First-principles data

r²SCAN ΔSCF on r²SCAN+rVV10 geometries predicts that a surface Ta atom (bonded to 10 Ta, and to Cl and Al of the adsorbate; level with the adsorbate-free surface's top heavy atom) beside reacted AlMe2Cl (split into C2H5Al (on Ta), H (on Ta) and Cl (on Ta)) on bare Ta(110) (coverage 0.81 per nm²) (remark: its lab check passed, but had no case like this; other products may be lower) has a Ta 4f7/2 BE (vs. EF, one-point calibration to experiment) of 21.99 eV, an EB(Ta 4f7/2) − EB(substrate Ta 4f7/2) of 0.42 eV, a ΔBE_initial(Ta 4f7/2) vs. substrate peak of 0.51 eV and a final-state term of ΔEB(Ta 4f7/2) relative to the substrate peak of -0.09 eV.
r²SCAN ΔSCF on r²SCAN+rVV10 geometries gives a surface Ta atom (bonded to 3 N, and to O of the adsorbate; level with the adsorbate-free surface's top heavy atom) beside reacted MeOH (split into CH3O (on Ta) and H (on Ta)) on bare θ-TaN(0001), ending in Ta (areal coverage of 1.12 per square nanometer) (remark: its lab check passed, but had no case like this; the surface is metastable, as it has a lower form; its calibration, in a metal, may not carry over; other products may be lower) a Ta 4f7/2 BE (vs. EF, one-point calibration to experiment) of 22.89 eV.